Calculated properties

DFT-HSE06 predicts that a neutral native C interstitial in CClLa₂N₃ (Cmmm, orthorhombic) (cell size N_atoms = 28) has a largest shift of a host atom of 0.305 Å.

DFT-r2SCAN predicts that neutral N at an interstitial site in Cu₃Pt₂ (Pm, monoclinic) (cell size N_atoms = 30) has a largest shift of a host atom of 0.157 Å.

DFT-r2SCAN gives a neutral native Au interstitial in Au₄Hf₂Sn₄Zr (I4̄2m, tetragonal) (cell size N_atoms = 33) (remark: doubtful: the result may have an error that comes from the set-up or the analysis) a largest shift of a host atom of 2.670 Å.

DFT-r2SCAN gives a neutral native Rh interstitial in Ge₂RhSiSr (I4mm, tetragonal) (cell size N_atoms = 25) a largest shift of a host atom of 0.397 Å.

DFT-r2SCAN gives a neutral native Te interstitial in Se₃Te₂Zn₅ (R3m, rhombohedral) (cell size N_atoms = 40) a largest shift of a host atom of 1.358 Å.

DFT-r2SCAN predicts that a neutral O interstitial in Ba9SrCa2 (P4/mmm) (24-atom cell) has a largest shift of a host atom of 0.500 Å.

r2SCAN+D3(BJ) predicts that a neutral Hf vacancy (8-fold site) in Hf2STe3 (C2/m) (36-atom cell) has a largest shift of a host atom of 0.330 Å.

DFT-r2SCAN predicts that neutral Co on the Ge site in Co₃Ge₂Ru₃Si₄ (Amm2, orthorhombic) (cell size N_atoms = 36) has a largest shift of a host atom of 0.240 Å.

DFT-r2SCAN gives a neutral native Ni interstitial in Al₂CuHf₂Ni₃ (P3m1, trigonal) (cell size N_atoms = 32) a largest shift of a host atom of 0.355 Å.

DFT-PBEsol predicts that a neutral S interstitial in HgZn5S6 (P3m1) (48-atom cell) has a largest shift of a host atom of 1.618 Å.

DFT-r2SCAN predicts that a neutral native Be interstitial in Be₂SeTe (P4̄m2, tetragonal) (cell size N_atoms = 32) has a largest shift of a host atom of 0.069 Å.

DFT-r2SCAN gives a neutral Se interstitial in NaCrSe2 (P-3m1) (36-atom cell) a largest shift of a host atom of 0.685 Å.

DFT-r2SCAN gives neutral Li at an interstitial site in Ca₂GeSe₄Sn (P2/m, monoclinic) (cell size N_atoms = 32) a largest shift of a host atom of 0.564 Å.

DFT-r2SCAN predicts that neutral O at an interstitial site in Al₃Ga₅N₄P₄ (R3m, rhombohedral) (cell size N_atoms = 48) has a largest shift of a host atom of 0.538 Å.

DFT-r2SCAN predicts that neutral B at an interstitial site in AgCa₃Mg₂ (C2/m, monoclinic) (cell size N_atoms = 36) has a largest shift of a host atom of 0.489 Å.

r2SCAN+D3(BJ) predicts that a neutral native Sb interstitial in InSb₅Te₉ (P1, triclinic) (cell size N_atoms = 30) has a largest shift of a host atom of 0.367 Å.